## H solute at the Σ5(210)[001] STGB in fcc Al, areal solute density 1/0.89 nm⁻²
r²SCAN results
remark: only its sign was checked against measurements
ΔW_sep per solute atom (Rice-Wang), solute at the most stable site of either fracture surface, negative for embrittlement: -0.53 eV
W_sep(segregated) − W_sep(clean), solute at the lowest-energy site on either fracture surface: -0.10 J/m^2

## tetragonal SrTiO3 in I4/mcm, Ni on Ti's site, charge -1, spin 1/2, about C1 symmetry, nucleus: Ti with 6 O at 1.89 to 2.04 Å, 3.89 Å from the atom with the most spin
r²SCAN on HSE06 geometries results
remark: not checked against measurements; some of the distortion may be the host's own; the sign means little, as η is near 1
CQ(⁴⁷Ti): 4.87 MHz

## a-HfO2 functionalized with OH at 6.7 groups/nm², N atom (in C6H19AlN3; bonded to 2 C and Al) of reacted Al(NMe2)3 (turned into C6H19AlN3 (with H from the slab, on Hf and O)), at a coverage of 0.84/nm²
PBEsol ΔSCF on r²SCAN+rVV10 geometries results
remark: not checked against measurements; one small patch, and a learned potential made the glass; other products may be lower
N 1s binding energy shift relative to N bonded to 2 C and Al in gas-phase Al(NMe2)3: -0.30 eV

## a regular As-As bond with added 2 F near the interface of Al2O3 on As-terminated In0.5Ga0.5As(001), 1.2 Å into the In0.5Ga0.5As from interface 1, the upper As-terminated (001) face of In0.5Ga0.5As against Al2O3
r²SCAN results
remark: one site in one model; the passivant doesn't stay bonded at the defect; the defect moves or rebonds away from this site; includes a wider rearrangement of the stack; not checked against measurements
binding energy (positive if bound) relative to 2 separate atoms of interstitial F 8.6 Å into the In0.5Ga0.5As (Fermi level at the VBM of In0.5Ga0.5As): 3.62 eV
binding energy (positive if bound) relative to 2 separate atoms of interstitial F 8.6 Å into the In0.5Ga0.5As (Fermi level at mid-gap of In0.5Ga0.5As): 3.43 eV
binding energy (positive if bound) relative to 2 separate atoms of interstitial F 8.6 Å into the In0.5Ga0.5As (Fermi level at the CBM of In0.5Ga0.5As): 3.24 eV

## decomposition of Al(C2H5)2(Cp)* into Al(C2H5)2* and (Cp)* on Al/Ru-terminated RuAl(110)
harmonic transition-state theory on optB88-vdW//rev-vdW-DF2 results
remark: the same calculation in rev-vdW-DF2 missed its lab check on barriers
log10(k_rev/s⁻¹) at 300 °C, per site at unit coverages: 8.7
log10 of the reactive sticking probability at 300 °C: 0.0

## a-GaZnO (Ga:Zn = 1:5), O atom (bonded to 4 Zn; 3.28 Å from the defect) at interstitial H (charge -1; as a hydroxyl; nearest metals Zn at 2.2 Å, Zn at 2.4 Å, Zn at 2.4 Å, Zn at 2.4 Å and Zn at 2.8 Å)
LAK on r²SCAN geometries results
remark: such values missed their lab check; a learned potential made the glass; it may ionize in a larger cell; metals trap two of the electrons, and in HSE06 such forms are almost never as stable as charge +1; includes a lasting rearrangement of the glass
C_Q (e²qQ/h) of ¹⁷O: -2.24 MHz

## a-In2O3, one H2 molecule
r²SCAN on r²SCAN+rVV10 geometries results
remark: not checked against measurements; a learned potential made the glass; for the intact gas, which may also react with the glass; in some cells a lower path may be missing, or the barrier is only a lower bound for its path
median permeation barrier over 5 cells (highest point on the lowest-barrier path through the glass, relative to the free gas): 2.15 eV
energy barrier for diffusion along the easiest path through the glass (highest point minus lowest-energy site, median of 5 supercells): 1.84 eV

## Sr-substituted polar orthorhombic Hf0.5Zr0.5O2 with Sr on 6.25% of cation sites and 3.12% of the O sites vacant to compensate it, (111) epitaxial film, biaxial strain of -2%, alloy modelled by one Hf15Zr15Sr2O62 SQS, spatially uniform switching by oxygen transit through the metal planes, via Pbcm
HSE06 on r²SCAN+rVV10 geometries results
calculated Eg (at the transition state): 5.1 eV

## Ag(111) at zero adsorbate coverage, etch step CH3F(g) → CH3 (on 2 Ag) + F (on 3 Ag) (CH3F breaking its C-F bond), periodic surface cell, 1.15 nm² in area
r²SCAN+rVV10 results
Bader charge of the reacting Ag at the TS: 0.12 e
Bader charge of the reacting C at the TS: 0.05 e
Bader charge of the reacting F at the TS: -0.68 e

## gas-phase abstraction from the tin complex Sn(N(CH3)2)4 by CH3, yielding Sn(CH3NCH2)(N(CH3)2)3 and CH4
PBE0-D3(BJ)//ωB97X-D3(BJ) results
enthalpy of reaction at 298 K: -64.5 kJ/mol

## the reaction N2H4* → 2 NH2* on Rh(211) precovered with 1.7 acac per nm², 1.78 nm² cell, acac: acetylacetonate
optB88-vdW//rev-vdW-DF2 results
remark: the same calculation in rev-vdW-DF2 missed its lab check on clean surfaces' barriers
activation energy (Ea) relative to the adsorbed reactant state: 0.41 eV
ETS − E(separately adsorbed products): 2.36 eV

## gaseous CoCp(CO)(NH3), name: ammine(carbonyl)(cyclopentadienyl)cobalt
G0W0@ωB97X-D3(BJ)//ωB97X-D3(BJ) results
remark: not checked against measurements; a ground state's spin is unsure
binding energy of occupied level 25, counted from the highest, with levels of like energy grouped: 26.2 eV
binding energy of occupied level 26, counted from the highest, with levels of like energy grouped: 28.8 eV
binding energy of occupied level 27, counted from the highest, with levels of like energy grouped: 33.9 eV